| Formula | Case | Theory | Remark | net GPC (Mo, 200 °C) [atoms/nm²] | net GPC (Mo, 300 °C) [atoms/nm²] |
|---|---|---|---|---|---|
| thermal ALD of Mo on Mo(110) from Mo(PhMe)2, then N2H4 | doses: 10 Pa for 2 s then 100 Pa for 10 s, with 5 s purges | a mean-field microkinetic model on RPBE//rev-vdW-DF2 (worse than guessing on published processes) | this model missed its lab check; the model has no sink for the precursor's carbon, so any that stays limits growth; saturation is unsure, as dense layers rebuild the surface; no growth of Mo; that may be false, as this functional puts deposition too far uphill | 0.00 | 0.00 |